DFT results

gallium nitride (GaN), pair made of substitutional Fe on the Ga site and substitutional Be on the Ga site, charge -1, spin 5/2, about C1 symmetry, nucleus: Ga with 4 N at 1.93 to 1.96 Å, 3.22 Å from the atom with the most spin / PBEsol on HSE06 geometries (remark: the isotropic part lacks core polarization) / Fermi contact term for ⁶⁹Ga: 11.3 MHz / ⁶⁹Ga anisotropic hyperfine parameter b (A∥ = a + 2b): 1.13 MHz